compound  case  method  remark  result
calcium- and hafnium-codoped wurtzite AlN, with 8.33% and 8.33% of cation sites occupied, respectively  (0001) film at -2% biaxial strain, one quasi-random Al40Ca4Hf4N48 cell  r²SCAN  not checked against measurements  static permittivity perpendicular to c (at fixed strain) 8.51; static permittivity along c (at fixed strain) 10.50
magnesium- and tungsten-codoped wurtzite GaN, with 6.25% and 2.08% of cation sites occupied, respectively  stress-free, one quasi-random Ga44Mg3WN48 cell  HSE  not checked against measurements  static permittivity perpendicular to c (at fixed strain) 9.67; static permittivity along c (at fixed strain) 11.03
wurtzite AlN with Zn on 8.33% of the cation sites and Si on 8.33% of the cation sites  (0001) film at +2% biaxial strain, one quasi-random Al40Zn4Si4N48 cell  r²SCAN  not checked against measurements  static permittivity perpendicular to c (at fixed strain) 8.60; static permittivity along c (at fixed strain) 9.96
wurtzite AlN with Zn on 16.7% of the cation sites and Hf on 16.7% of the cation sites  (0001) film at +3% biaxial strain, one quasi-random Al32Zn8Hf8N48 cell  r²SCAN+rVV10  not checked against measurements  static permittivity perpendicular to c (at fixed strain) 10.09; static permittivity along c (at fixed strain) 14.82
calcium- and hafnium-codoped wurtzite AlN, with 8.33% and 8.33% of cation sites occupied, respectively  stress-free, one quasi-random Al40Ca4Hf4N48 cell  LDA  -  static permittivity perpendicular to c (at fixed strain) 9.08; static permittivity along c (at fixed strain) 11.46
wurtzite BeO doped with 4.17% Zn on the cation sites  stress-free, one quasi-random Be46Zn2O48 cell  HSE  not checked against measurements  static permittivity perpendicular to c (at fixed strain) 6.87; static permittivity along c (at fixed strain) 7.66; optical permittivity perpendicular to c 2.97; optical permittivity along c 3.02
beryllium- and tin-codoped wurtzite GaN, with 12.5% and 12.5% of cation sites occupied, respectively  stress-free, one quasi-random Ga36Be6Sn6N48 cell  r²SCAN+rVV10  not checked against measurements  static permittivity perpendicular to c (at fixed strain) 10.48; static permittivity along c (at fixed strain) 11.73
wurtzite AlN with B on 16.7% of the cation sites  (0001) film at +3% biaxial strain, one quasi-random Al40B8N48 cell  r²SCAN+rVV10  not checked against measurements  static permittivity perpendicular to c (at fixed strain) 9.56; static permittivity along c (at fixed strain) 10.42
wurtzite AlN doped with 33.3% Sc on the cation sites  stress-free, one quasi-random Al32Sc16N48 cell  r²SCAN  -  static permittivity perpendicular to c (at fixed strain) 9.45; static permittivity along c (at fixed strain) 12.89
wurtzite GaN doped with 25% Sc on the cation sites  (0001) film at +3% biaxial strain, one quasi-random Ga36Sc12N48 cell  GGA-PBEsol  not checked against measurements  static permittivity perpendicular to c (at fixed strain) 11.88; static permittivity along c (at fixed strain) 15.34
indium- and gadolinium-codoped wurtzite AlN, with 12.5% and 12.5% of cation sites occupied, respectively  stress-free, one quasi-random Al36In6Gd6N48 cell  GGA-PBEsol  -  static permittivity perpendicular to c (at fixed strain) 10.03; static permittivity along c (at fixed strain) 12.15
Zn0.67Mg0.33O (wurtzite), Ti content 2.08% of cation sites, compensating cation vacancies 2.08% of cation sites  stress-free, one quasi-random Zn30Mg16TiO48 cell  r²SCAN+rVV10  not checked against measurements  static permittivity perpendicular to c (at fixed strain) 7.44; static permittivity along c (at fixed strain) 8.76
wurtzite Al0.67Sc0.33N with Gd on 4.17% of the cation sites  stress-free, one quasi-random Al30Sc16Gd2N48 cell  r²SCAN+rVV10  -  static permittivity perpendicular to c (at fixed strain) 9.81; static permittivity along c (at fixed strain) 13.61
lithium- and tantalum-codoped wurtzite AlN, with 4.17% and 4.17% of cation sites occupied, respectively  stress-free, one quasi-random Al44Li2Ta2N48 cell  r²SCAN+rVV10  -  static permittivity perpendicular to c (at fixed strain) 8.20; static permittivity along c (at fixed strain) 10.29
wurtzite GaN doped with 8.33% Y on the cation sites  (0001) film at +3% biaxial strain, one quasi-random Ga44Y4N48 cell  GGA-PBEsol  not checked against measurements  static permittivity perpendicular to c (at fixed strain) 11.81; static permittivity along c (at fixed strain) 13.11
wurtzite GaN with Sr on 8.33% of the cation sites and Si on 8.33% of the cation sites  stress-free, one quasi-random Ga40Sr4Si4N48 cell  HSE  not checked against measurements  static permittivity perpendicular to c (at fixed strain) 10.16; static permittivity along c (at fixed strain) 11.50